Computed values

gaseous IrCl(PF3)2, name: chlorobis(trifluorophosphine)iridium
functional: binary-encounter-Bethe (BEB) theory on G0W0 levels//ωB97X-D3(BJ)
remark: not checked against measurements
peak electron-impact TICS: 20.9 Å²
electron energy at the peak of the ionisation cross section: 92 eV

gaseous Cu(NEtMe), name: (ethylmethylamido)copper
functional: binary-encounter-Bethe (BEB) theory on G0W0 levels//ωB97X-D3(BJ)
remark: not checked against measurements
peak electron-impact TICS: 16.2 Å²
electron energy at the peak of the ionisation cross section: 82 eV

gaseous SnCp2, name: bis(cyclopentadienyl)tin
functional: binary-encounter-Bethe (BEB) theory on G0W0 levels//ωB97X-D3(BJ)
remark: this method missed its lab check
peak electron-impact TICS: 29.7 Å²

gaseous GaBr3, name: gallium tribromide
functional: binary-encounter-Bethe (BEB) theory on Hartree-Fock orbitals with an ωB97M-V threshold
remark: this method missed its lab check
peak electron-impact TICS: 13.8 Å²

gaseous AsF4, name: arsenic tetrafluoride
functional: binary-encounter-Bethe (BEB) theory on G0W0 levels//ωB97X-D3(BJ)
remark: this method missed its lab check
peak electron-impact TICS: 7.52 Å²

gaseous AlCl2(OSiMe3), name: dichloro(trimethylsiloxo)aluminium
functional: binary-encounter-Bethe (BEB) theory on Hartree-Fock orbitals with an ωB97M-V threshold
remark: this method missed its lab check
peak electron-impact TICS: 21.1 Å²

gaseous GaMe2(SH), name: dimethyl(sulfanyl)gallium
functional: binary-encounter-Bethe (BEB) theory on G0W0 levels//ωB97X-D3(BJ)
remark: this method missed its lab check
peak electron-impact TICS: 13.9 Å²

gaseous AsH2(SiMe3), name: (trimethylsilyl)arsine
functional: binary-encounter-Bethe (BEB) theory on G0W0 levels//ωB97X-D3(BJ)
remark: this method missed its lab check
peak electron-impact TICS: 18.4 Å²

gaseous HOF, name: hypofluorous acid
functional: binary-encounter-Bethe (BEB) theory on G0W0 levels//ωB97X-D3(BJ)
remark: this method missed its lab check
peak electron-impact TICS: 3.31 Å²

gaseous Hf(OMe)4(PMe3), name: tetramethoxo(trimethylphosphine)hafnium
functional: binary-encounter-Bethe (BEB) theory on Hartree-Fock orbitals with an ωB97M-V threshold
remark: not checked against measurements
peak electron-impact TICS: 33.1 Å²
electron energy at the peak of the ionisation cross section: 80 eV

gaseous P(OEt), name: ethoxophosphorus
functional: binary-encounter-Bethe (BEB) theory on G0W0 levels//ωB97X-D3(BJ)
remark: this method missed its lab check
peak electron-impact TICS: 11.1 Å²

gaseous Ti(OMe)3(OSiMe3), name: trimethoxo(trimethylsiloxo)titanium
functional: binary-encounter-Bethe (BEB) theory on G0W0 levels//ωB97X-D3(BJ)
remark: not checked against measurements
peak electron-impact TICS: 33.1 Å²
electron energy at the peak of the ionisation cross section: 78 eV

gaseous Zn(NEt2), name: (diethylamido)zinc
functional: binary-encounter-Bethe (BEB) theory on Hartree-Fock orbitals with an ωB97M-V threshold
remark: this method missed its lab check
peak electron-impact TICS: 16.4 Å²

gaseous GaCl3(NMe3), name: trichloro(trimethylamine)gallium
functional: binary-encounter-Bethe (BEB) theory on Hartree-Fock orbitals with an ωB97M-V threshold
remark: this method missed its lab check
peak electron-impact TICS: 21.2 Å²

gaseous Ta(NtBu)(NEtMe), name: (tert-butylimido)(ethylmethylamido)tantalum
functional: binary-encounter-Bethe (BEB) theory on G0W0 levels//ωB97X-D3(BJ)
remark: not checked against measurements
peak electron-impact TICS: 32.4 Å²
electron energy at the peak of the ionisation cross section: 68 eV

gaseous CBr3I, name: tribromoiodomethane
functional: binary-encounter-Bethe (BEB) theory on Hartree-Fock orbitals with an ωB97M-V threshold
remark: this method missed its lab check
peak electron-impact TICS: 18.4 Å²

gaseous V(vinyl)4, name: tetravinylvanadium
functional: binary-encounter-Bethe (BEB) theory on G0W0 levels//ωB97X-D3(BJ)
remark: not checked against measurements
peak electron-impact TICS: 26.4 Å²
electron energy at the peak of the ionisation cross section: 71 eV

gaseous AlMe(NiPr2), name: (diisopropylamido)(methyl)aluminium
functional: binary-encounter-Bethe (BEB) theory on Hartree-Fock orbitals with an ωB97M-V threshold
remark: this method missed its lab check
peak electron-impact TICS: 24.3 Å²

gaseous MoH2Cl, name: chlorodihydridomolybdenum
functional: binary-encounter-Bethe (BEB) theory on G0W0 levels//ωB97X-D3(BJ)
remark: not checked against measurements
peak electron-impact TICS: 10.3 Å²
electron energy at the peak of the ionisation cross section: 66 eV

gaseous WO2Me2, name: dimethyldioxotungsten
functional: binary-encounter-Bethe (BEB) theory on G0W0 levels//ωB97X-D3(BJ)
remark: not checked against measurements
peak electron-impact TICS: 14.0 Å²
electron energy at the peak of the ionisation cross section: 80 eV

gaseous InMeI, name: iodo(methyl)indium
functional: binary-encounter-Bethe (BEB) theory on Hartree-Fock orbitals with an ωB97M-V threshold
remark: this method missed its lab check
peak electron-impact TICS: 12.7 Å²

gaseous ZrCpMe2, name: (cyclopentadienyl)dimethylzirconium
functional: binary-encounter-Bethe (BEB) theory on G0W0 levels//ωB97X-D3(BJ)
remark: not checked against measurements
peak electron-impact TICS: 25.0 Å²
electron energy at the peak of the ionisation cross section: 68 eV

gaseous NF2Cl, name: chlorodifluoroamine
functional: binary-encounter-Bethe (BEB) theory on G0W0 levels//ωB97X-D3(BJ)
remark: this method missed its lab check
peak electron-impact TICS: 7.02 Å²

gaseous VMe4, name: tetramethylvanadium
functional: binary-encounter-Bethe (BEB) theory on G0W0 levels//ωB97X-D3(BJ)
remark: not checked against measurements
peak electron-impact TICS: 18.1 Å²
electron energy at the peak of the ionisation cross section: 72 eV